We ran r2SCAN+D3(BJ)-ATM on NbTa2AsP2 (010) [Amm2, no. 38] (film thickness 19.9 Å) and found that its surface energy per unit area is 2.96 J m⁻².
We ran rev-vdW-DF2 on Ti2CSb (11-20) [R-3m, no. 166] (film thickness 9.6 Å) (remark: doubtful: it includes the strain energy of another functional's geometry) and found that its surface energy per unit area is 1.80 J m⁻².
When the (110) surface of LaPdIn4 intermetallic [Cmcm, no. 63] (film thickness 8.8 Å) is calculated with PBEsol, the surface energy per unit area is 1.02 J m⁻².
We ran HSE06 on the (001) surface of Hf5NbRu6 intermetallic [Immm, no. 71] (film thickness 13.6 Å) (remark: doubtful: it includes the strain energy of another functional's geometry) and found that its surface energy per unit area is 2.34 J m⁻².